compound  space group  system  method  remark  result
Cs4 Fe1 O6 Ru1  P2/c  -  r²SCAN+U  the magnetic order is undecided  largest site-resolved magnetic moment 3.71 μB; spontaneous magnetization 0.00 T; magnetic energy difference ΔE = E_other − E_FM (lowest-energy other order) -11 meV per magnetic atom
Cd2TeSe  P-4m2  -  r²SCAN+rVV10  -  magnetic moment per atom 0.00 μB per atom
Ba4 In1 O12 Pb2 Tl1  R3̄  -  r²SCAN+rVV10  -  calculated density 7.98 g/cm3; cohesive energy E_c 4.62 eV/atom; DOS at the Fermi level 0.364 per eV per atom
Ca1 Mg1 S8 Tm5  Immm  -  the free ion's multiplets  -  μ_eff (free f ion, 300 K) 7.6 μB
Hg4 Mo1 O5  P2/c  -  r²SCAN+rVV10  -  calculated density 9.13 g/cm3; decomposition energy (negative if stable) 49 meV/atom; cohesive energy E_c 3.34 eV/atom
SrCa2Hf2O7  Cmc21  -  DFT-HSE06  -  E_f -3.37 eV/atom
Ba2 Mo1 O6 V1  Fm3̄m  -  DFT-r2SCAN  -  largest site-resolved magnetic moment 1.58 μB; spontaneous magnetization 0.00 T; magnitude of the spin polarization at the Fermi level 0.00 %; magnetic energy difference ΔE = E_other − E_FM (lowest-energy other order) -156 meV per magnetic atom
Ru4 Sc1 Zr3  Im3̄m  -  DFT-r2SCAN  -  cell volume per atom 17.1 Å³ per atom
O2 Pb1  Pnma  -  time-dependent r²SCAN  -  main peak position of the TDDFT energy-loss function 21.2 eV
GdBiCr2O6  Pmn21  -  DFT-r2SCAN  -  calculated bandgap 2.43 eV
Al1 Ir1 Se3  R3m  -  r²SCAN+rVV10  -  calculated density 6.89 g/cm3; decomposition energy (negative if stable) 75 meV/atom; cohesive energy E_c 4.51 eV/atom
La1 N1  R3m  -  DFT-r2SCAN  -  magnetic moment per atom 0.00 μB per atom
ScTi4N5  Immm  -  DFT-r2SCAN  -  magnetic moment per atom 0.00 μB per atom
Ir2 O12 Sc2 Sr3  P4₂/n  (0 0 1) surface plane  DFT-r2SCAN  -  surface formation energy 1.23 J/m2
Al1 Ga3 P4  I4̄2m  -  DFT-HSE06  -  highest Γ-point phonon frequency without LO–TO splitting (HSE06) 447 cm⁻¹; integrated molar absorption coefficient of the strongest IR line at the HSE06 level 1012 km/mol per formula unit; ΣI_IR/V (all modes, HSE06) 18.44 km/mol per Å³; relative contribution of the most intense peak to the total infrared intensity at the HSE06 level 34 %
BiOCl  P4/ncc  -  r²SCAN+rVV10  -  magnetic moment per atom 0.00 μB per atom